low-density amorphous InGaZnO4 (5.53 g/cm³), O atom (neighbours Ga at 1.89 Å (which has 4 O), In at 2.06 Å (5 O), In at 2.16 Å (6 O)), quenched, defect-free, sample ID 6, 1 eV broadening applied, energy calibrant: measured ZnO peak by r²SCAN with half a core hole (remark: not checked against measurements; a learned potential made the glass) → oxygen K-edge photoabsorption cross section at peak 1 of 3 1.15 Mb, O K-edge absorption cross section at the 2nd of 3 peaks 1.07 Mb, O K-edge absorption cross section at the 3rd of 3 peaks 0.47 Mb